Calculated properties

According to SevenNet-0 (machine-learned potential), Ti₃Co₅Al₂ (No. 123) (remark: without LO-TO splitting) has a maximum zone-center phonon frequency (no LO-TO splitting) of 308 cm-1.